SnTiH6 (Fm-3m) | DFT-PBEsol | E$_{form}$: 0.36 eV atom⁻¹
B6P3AsSb2 (P3m1) | DFT-HSE06 | E$_{form}$: -0.02 eV atom⁻¹
In$_2$NAs (P3m1) | DFT-r2SCAN | E$_{form}$: 0.11 eV atom⁻¹
cadmium metagermanate (CdGeO$_3$) (R$\bar{3}$c) | RPA@r2SCAN | E$_{form}$: -1.59 eV atom⁻¹
Ca$_4$Cu$_8$SiGeAs$_6$ (I$\bar{4}$2m) | DFT-PBEsol | E$_{form}$: -0.52 eV atom⁻¹
ordered Cd$_{0.6}$Zn$_{0.4}$Te (Cm) | DFT (LDA) (remark: doubtful: it includes the strain energy of another functional's geometry) | E$_{form}$: -0.35 eV atom⁻¹
WSn$_3$S$_7$Te (Pm) | rev-vdW-DF2 | E$_{form}$: -0.39 eV atom⁻¹
Ba$_2$Cu$_2$Cd$_2$Te$_5$ (P1), P1 configuration, 59% heteroatomic pairs | DFT-r2SCAN (remark: doubtful: it includes the strain energy of another functional's geometry) | E$_{form}$: -0.91 eV atom⁻¹
SrMnNiGe$_2$ (F222), F222 ordered phase | SOGGA (remark: doubtful: it includes the strain energy of another functional's geometry) | E$_{form}$: -0.37 eV atom⁻¹
WMo$_3$S$_4$Te$_4$ (P$\bar{6}$m2) | BEEF-vdW | E$_{form}$: -0.47 eV atom⁻¹
HfTi$_3$CrC$_5$ (R3m) | DFT (LDA) (remark: doubtful: it includes the strain energy of another functional's geometry) | E$_{form}$: -0.75 eV atom⁻¹
YTeSe2O (P4/nmm) | DFT-PBEsol | E$_{form}$: -1.59 eV atom⁻¹
Ni5B2 (Cmmm) | rVV10 | E$_{form}$: -0.07 eV atom⁻¹
Zn7S5SeTe (R3m) | DFT-r2SCAN | E$_{form}$: -0.86 eV atom⁻¹
Zn$_4$InGaO$_7$ (P6$_3$/mmc) | DFT (LDA) (remark: doubtful: it includes the strain energy of another functional's geometry) | E$_{form}$: -1.82 eV atom⁻¹
Sr$_4$Sb$_2$S (I4/mmm) | vdW-DF2 | E$_{form}$: -1.38 eV atom⁻¹
Cd$_3$Zn$_2$SSe$_4$ (R3m) | DFT (LDA) (remark: doubtful: it includes the strain energy of another functional's geometry) | E$_{form}$: -0.58 eV atom⁻¹
BaIrPbO$_6$ (P312) | DFT (LDA) (remark: doubtful: it includes the strain energy of another functional's geometry) | E$_{form}$: -1.53 eV atom⁻¹
FePtNi$_{14}$ (Amm2) | DFT-r2SCAN | E$_{form}$: -0.02 eV atom⁻¹
Mg2TeSe5 (C2/c) | DFT-r2SCAN | E$_{form}$: -0.59 eV atom⁻¹
MgZnC (P-43m) | PET-OMat-S (machine-learned potential) | E$_{form}$: 0.41 eV atom⁻¹
Fe2Pd9Bi (I4/mmm), I4/mmm order with 67% unlike pairs | DFT-PBEsol (remark: not the ground state) | E$_{form}$: -0.11 eV atom⁻¹
AlGaPSb (Pm) | DFT-HSE06 (remark: doubtful: it includes the strain energy of another functional's geometry) | E$_{form}$: -0.36 eV atom⁻¹
ScTi$_3$Si$_2$ (Fmm2) | DFT-PBEsol | E$_{form}$: -0.65 eV atom⁻¹
Ba$_2$NiSi$_3$ (P$\bar{6}$2m) | MS-PBEl (remark: doubtful: it includes the strain energy of another functional's geometry) | E$_{form}$: -0.43 eV atom⁻¹
Ca$_2$CdH$_6$ (I4/mmm) | DFT-HSE06 (remark: doubtful: it includes the strain energy of another functional's geometry) | E$_{form}$: -0.25 eV atom⁻¹
Co$_3$Pd$_4$Ni (Pmm2) | DFT-HSE06 (remark: doubtful: it includes the strain energy of another functional's geometry) | E$_{form}$: -0.26 eV atom⁻¹
C7H8N4S (P21) | MACE-MPA-0+D3(BJ) (machine-learned potential) | E$_{form}$: -0.13 eV atom⁻¹
In4SiO8 (C2/m) | DFT-PBEsol | E$_{form}$: -1.76 eV atom⁻¹
BaSr2ZnSb2O (I4mm) | DFT-PBEsol | E$_{form}$: -1.11 eV atom⁻¹
FeCoNi$_4$ (Pmmm) | SCAN+rVV10 (remark: doubtful: it includes the strain energy of another functional's geometry) | E$_{form}$: -0.07 eV atom⁻¹
Cu2ZnGeS2Te2 (C2) | DFT (LDA) (remark: doubtful: it includes the strain energy of another functional's geometry) | E$_{form}$: -0.30 eV atom⁻¹